First-principles data

formula & space group & theory & magnetic moment [μ_B/atom] \\
\hline
ScHO & P21/c & DFT (r2SCAN) & 0.00 \\
GaTi4N3 & P63/mmc & DFT (r2SCAN) & 0.00 \\
Tc2Os7C & P63/mmc & DFT (r2SCAN) & 0.00 \\
MnPd2As & Fm-3m & DFT (r2SCAN) & 1.09 \\